Simulation summary

| crystal | space group | system | functional | remark | result |
|---|---|---|---|---|---|
| Ru atom inserted into amorphous TiSi₂O₆ | - | mean over cells' lowest sites | DFT (r2SCAN) | not checked against measurements; a learned potential made the glass | (3+/2+) thermodynamic transition level above the valence band edge 0.82 eV; (0/1−) thermodynamic transition level above the valence band edge 3.73 eV |
| 3C-SiC | F-43m | Fe on Si's site, net spin 2 μB at charge +2 and 1 μB at charge +1 | HISS | the spin is unsure; this method missed its lab check | (2+/1+) thermodynamic transition level above the valence band edge 0.17 eV; (2+/1+) thermodynamic transition level below the conduction band edge 2.58 eV |
| antimonselite (Sb₂Se₃) | - | interstitial Mo atom (Moᵢ) | hybrid DFT (HSE06) | a lower state may be missing; less sure for a partly filled d or f shell; a charge may not be stable; this method missed its lab check | (5+/3+) thermodynamic transition level above the valence band edge 0.21 eV; (5+/3+) thermodynamic transition level below the conduction band edge 1.23 eV; (2−/3−) thermodynamic transition level above the valence band edge 1.27 eV; (2−/3−) thermodynamic transition level below the conduction band edge 0.17 eV; (3−/4−) thermodynamic transition level above the valence band edge 1.30 eV; (3−/4−) thermodynamic transition level below the conduction band edge 0.15 eV |
| C | Fd-3m | Be on C's site next to Be on C's site, in its lowest form at each charge | DFT (r2SCAN) | - | (0/1−) thermodynamic transition level above the valence band edge 0.81 eV; pressure coefficient of ε(0/-1) − EV 5 meV/GPa; pressure coefficient of the energy separation from the (0/-1) level up to the CBM 0 meV/GPa |
| diamond-cubic Ge | - | Pd at a substitutional site (Pd_Ge), net spin 1 μB at charge +1 and 0 μB at charge 0 | HISS | the spin is unsure; this method missed its lab check | (1+/0) thermodynamic transition level above the valence band edge 0.11 eV; (1+/0) thermodynamic transition level below the conduction band edge 0.95 eV |
| HfO₂ | Pca2₁, no. 29 | vacancy–Y complex (V_O–Y_Hf), in its lowest form at each charge | hybrid DFT (HSE06) | not checked against measurements | (1+/0) thermodynamic transition level above the valence band edge 3.89 eV; pressure coefficient of ε(+1/0) − EV -7 meV/GPa; pressure coefficient of the energy separation from the (+1/0) level up to the CBM 16 meV/GPa |
| rhombohedral LaAlO3 | R-3c | Ca on La's site next to a vacancy of O, in its lowest form at each charge | DFT (r2SCAN) | the pair may not be bound; its two charges lie on unlike sites or axes; not checked against measurements | (0/1−) thermodynamic transition level above the valence band edge 3.40 eV |
| ordered Mg₀.₇₅Cd₀.₂₅Te | P4̄3m, no. 215 | P replacing Cd (P_Cd), an ordered alloy | hybrid DFT (HSE06) | spin-orbit coupling matters here, and is left out; a charge may not be stable; the host's gap may be too narrow | (2−/3−) thermodynamic transition level above the valence band edge 2.55 eV; (2−/3−) thermodynamic transition level below the conduction band edge 0.20 eV |
| stibnite Sb2S3 | Pnma | O on S's site, on the 4c site with 3 Sb neighbours at a mean 2.63 Å | r2SCAN+rVV10 with HSE06 band edges | a lower state may be missing; a charge may not be stable | (0/2−) thermodynamic transition level above the valence band edge 1.59 eV; (0/2−) thermodynamic transition level below the conduction band edge 0.24 eV |
| β-Si3N4 | P63/m | Tc on Si's site, net spin 1 μB at charge +2 and 2 μB at charge +1 | DFT (r2SCAN) | one charge would lose its carrier to a band; this method missed its lab check | (2+/1+) thermodynamic transition level above the valence band edge -0.13 eV; (2+/1+) thermodynamic transition level below the conduction band edge 5.12 eV |
| alpha-Al2O3 | R-3c | vanadium (V, which isn't a vacancy) on Al's site, net spin 1 μB at charge +1 and 2 μB at charge 0 | HISS | this method missed its lab check | (1+/0) thermodynamic transition level above the valence band edge 2.87 eV; (1+/0) thermodynamic transition level below the conduction band edge 6.57 eV |
| monoclinic ZrO₂ | P2₁/c, no. 14 | As replacing O (As_O), on the O site with 4 Zr neighbours at a mean 2.21 Å, net spin 1 μB at charge +4 and 0 μB at charge +3 | DD-r2SCAN | it has rearranged away from the named sites; one charge is never the lowest (negative U) | (4+/3+) thermodynamic transition level above the valence band edge 2.02 eV; (4+/3+) thermodynamic transition level below the conduction band edge 3.99 eV |
| an extra Mo atom in amorphous sp²-bonded BN | - | mean over cells' lowest sites | DD-PBE0 on r2SCAN geometries | not checked against measurements; the glass is a bond-switching model | (2+/1+) thermodynamic transition level above the valence band edge 1.82 eV; (1+/0) thermodynamic transition level above the valence band edge 2.54 eV |
| rutile (TiO₂) | - | Pd replacing Ti (Pd_Ti), net spin 1 μB at charge +1 and 0 μB at charge 0 | HISS | the same atoms are lower as another defect; depends on the cell's size; the host itself traps this carrier about as well; this method missed its lab check | (1+/0) thermodynamic transition level above the valence band edge 0.79 eV; (1+/0) thermodynamic transition level below the conduction band edge 3.37 eV |
| an extra Ir atom in amorphous SiOₓ with x = 1.5 | - | mean over cells' lowest sites | DD-PBE0 on r2SCAN geometries | not checked against measurements; the glass is a bond-switching model | (3+/2+) thermodynamic transition level above the valence band edge 0.34 eV; (2+/1+) thermodynamic transition level above the valence band edge 0.47 eV; (1+/0) thermodynamic transition level above the valence band edge 2.56 eV; (0/1−) thermodynamic transition level above the valence band edge 3.17 eV |
| Mo-S vacancy pair on neighboring sites in free-standing single-layer 2H-MoS₂ | - | - | hybrid DFT (HSE06) | a charge is only barely stable; such values missed their lab check | (1+/0) thermodynamic transition level above the valence band edge 0.12 eV; (1+/0) thermodynamic transition level below the conduction band edge 2.10 eV; Fermi-level position of the +1/0 charge-state transition, with the vacuum level as zero -6.25 eV |
| cristobalite-like GeSe₂ | I4̄2d, no. 122 | F replacing Se (F_Se) | hybrid DFT (HSE06) | a charge may not be stable; the host's gap may be too narrow; this method missed its lab check | (1−/3−) thermodynamic transition level above the valence band edge 2.36 eV; (1−/3−) thermodynamic transition level below the conduction band edge 0.08 eV |
| rutile GeO₂ | P4₂/mnm, no. 136 | Si–As complex (Si_Ge–As_Ge), in its lowest form at each charge | DFT (r2SCAN) | its two charges lie on unlike sites or axes; one charge would lose its carrier to a band; not checked against measurements | (1+/1−) thermodynamic transition level above the valence band edge 2.56 eV; pressure coefficient of ε(+1/-1) − EV 35 meV/GPa; pressure coefficient of the energy separation from the (+1/-1) level up to the CBM 16 meV/GPa |
| ordered GeSe₀.₇₅S₀.₂₅ | P1̄, no. 2 | Na replacing Ge (Na_Ge), an ordered alloy, on the 2i site with 1 S + 2 Se neighbours at a mean 2.53 Å | DD-RSH-CAM + a hydrogenic model with r2SCAN's band mass | this method missed its lab check | (0/1−) thermodynamic transition level above the valence band edge 0.04 eV; (0/1−) thermodynamic transition level below the conduction band edge 1.37 eV |
| tungstenite (WS₂) | P6₃/mmc, no. 194 | interstitial Cr atom (Crᵢ) | hybrid DFT (HSE06) | a lower state may be missing; less sure for a partly filled d or f shell; a charge may not be stable; this method missed its lab check | (2+/1+) thermodynamic transition level above the valence band edge 0.10 eV |
| substitutional Ca on the W site in freestanding 2H-WSe₂ monolayer | - | - | rev-vdW-DF2 | such values missed their lab check | (1+/0) thermodynamic transition level above the valence band edge -0.12 eV; (1+/0) thermodynamic transition level below the conduction band edge 1.72 eV; Fermi-level position of the +1/0 charge-state transition, with the vacuum level as zero -5.43 eV; (0/1−) thermodynamic transition level above the valence band edge 0.72 eV; (0/1−) thermodynamic transition level below the conduction band edge 0.88 eV; Fermi-level position of the 0/-1 charge-state transition, with the vacuum level as zero -4.60 eV |
| Zr on B's site in free-standing monolayer h-BN | - | - | dielectric-dependent range-separated hybrid r2SCAN | the electrons may not be bound; such values missed their lab check | (0/1−) thermodynamic transition level above the valence band edge 6.58 eV; Fermi-level position of the 0/-1 charge-state transition, with the vacuum level as zero -1.26 eV |
| zinc-blende ZnSe | F4̄3m, no. 216 | Zn vacancy (V_Zn), in its lowest form at each charge | DD-r2SCAN | not checked against measurements | (0/1−) thermodynamic transition level above the valence band edge 0.60 eV; pressure coefficient of ε(0/-1) − EV -66 meV/GPa; pressure coefficient of the energy separation from the (0/-1) level up to the CBM 136 meV/GPa |
| MgAl₂O₄ spinel | - | Na replacing Al (Na_Al) | DD-RSH-CAM | the host's gap may be too wide | (2+/1+) thermodynamic transition level above the valence band edge 1.52 eV; (2+/1+) thermodynamic transition level below the conduction band edge 7.71 eV; (1+/0) thermodynamic transition level above the valence band edge 2.02 eV; (1+/0) thermodynamic transition level below the conduction band edge 7.21 eV |